Compound	Space group	Method	Result
Sr<sub>2</sub>Pt<sub>4</sub>ZnIn<sub>3</sub>	P-4m2	DFT-r2SCAN	states at the Fermi level per eV per atom of its element (Sr 4d) 0.34; states at the Fermi level per eV per atom of its element (Pt 5d) 0.26; states at the Fermi level per eV per atom of its element (Zn 3d) 0.007; states at the Fermi level per eV per atom of its element (In 5s) 0.089; states at the Fermi level per eV per atom of its element (In 5p) 0.52
Y3RhAu2Zn3	P-62m	DFT-r2SCAN	states at the Fermi level per eV per atom of its element (Y 4d) 1.20; states at the Fermi level per eV per atom of its element (Rh 4d) 0.53; states at the Fermi level per eV per atom of its element (Au 5d) 0.069; states at the Fermi level per eV per atom of its element (Zn 3d) 0.010
Hf<sub>6</sub>Fe<sub>16</sub>Si<sub>7</sub>	Fm-3m	DFT-r2SCAN	states at the Fermi level per eV per atom of its element (Hf 5d) 0.67; states at the Fermi level per eV per atom of its element (Fe 3d) 0.81; states at the Fermi level per eV per atom of its element (Si 3p) 0.16
Sr<sub>3</sub>Pt<sub>3</sub>Zn<sub>8</sub>	Immm	DFT-r2SCAN	states at the Fermi level per eV per atom of its element (Sr 4d) 0.53; states at the Fermi level per eV per atom of its element (Pt 5d) 0.19; states at the Fermi level per eV per atom of its element (Zn 3d) 0.008
TlCu<sub>2</sub>O<sub>2</sub>(SeO<sub>4</sub>)<sub>2</sub>	C2/m	DFT-r2SCAN	states at the Fermi level per eV per atom of its element (Tl 6s) 0.002; states at the Fermi level per eV per atom of its element (Tl 6p) 0.002; states at the Fermi level per eV per atom of its element (Cu 3d) 0.042; states at the Fermi level per eV per atom of its element (Se 4p) 0.001; states at the Fermi level per eV per atom of its element (O 2p) 0.093
Sc3CoSn2	Pnma	DFT-r2SCAN	states at the Fermi level per eV per atom of its element (Sc 3d) 0.45; states at the Fermi level per eV per atom of its element (Co 3d) 0.54; states at the Fermi level per eV per atom of its element (Sn 5s) 0.007; states at the Fermi level per eV per atom of its element (Sn 5p) 0.17
Ca2IrPdP2	Pmc21	DFT-r2SCAN	states at the Fermi level per eV per atom of its element (Ca 3d) 0.28; states at the Fermi level per eV per atom of its element (Ir 5d) 1.17; states at the Fermi level per eV per atom of its element (Pd 4d) 0.26; states at the Fermi level per eV per atom of its element (P 3p) 0.66
ZrTi<sub>2</sub>Ni<sub>2</sub>Pd<sub>2</sub>As<sub>4</sub>	Pm	DFT-r2SCAN	states at the Fermi level per eV per atom of its element (Zr 4d) 0.20; states at the Fermi level per eV per atom of its element (Ti 3d) 0.42; states at the Fermi level per eV per atom of its element (Ni 3d) 0.18; states at the Fermi level per eV per atom of its element (Pd 4d) 0.070; states at the Fermi level per eV per atom of its element (As 4s) 0.005; states at the Fermi level per eV per atom of its element (As 4p) 0.070
Ca<sub>3</sub>Ag<sub>2</sub>Ga<sub>7</sub>	R-3m	DFT-r2SCAN	states at the Fermi level per eV per atom of its element (Ca 3d) 0.35; states at the Fermi level per eV per atom of its element (Ag 4d) 0.045; states at the Fermi level per eV per atom of its element (Ga 4s) 0.063; states at the Fermi level per eV per atom of its element (Ga 4p) 0.32
BaAuInAl<sub>2</sub>	I4mm	DFT-r2SCAN	states at the Fermi level per eV per atom of its element (Ba 5d) 0.48; states at the Fermi level per eV per atom of its element (Au 5d) 0.072; states at the Fermi level per eV per atom of its element (In 5s) 0.028; states at the Fermi level per eV per atom of its element (In 5p) 0.35; states at the Fermi level per eV per atom of its element (Al 3p) 0.34
B2 TiCo	Pm-3m	DFT-r2SCAN	states at the Fermi level per eV per atom of its element (Ti 3d) 0.77; states at the Fermi level per eV per atom of its element (Co 3d) 0.19
HfPdAu<sub>4</sub>	C2/m	DFT-r2SCAN	states at the Fermi level per eV per atom of its element (Hf 5d) 0.71; states at the Fermi level per eV per atom of its element (Pd 4d) 0.24; states at the Fermi level per eV per atom of its element (Au 5d) 0.061